DFT results

hexagonal La2O3 [P-3m1], Bi on La's site / r2SCAN meta-GGA / shortest Bi–O bond length, q = 0: 2.22 Å / Bi displacement from the ideal lattice site, charge state 0: 0.11 Å / shortest Bi–O bond length, q = -2: 2.36 Å / Bi displacement from the ideal lattice site, charge state -2: 0.16 Å / shortest Bi–O bond length, q = -3: 2.26 Å / Bi displacement from the ideal lattice site, charge state -3: 0.56 Å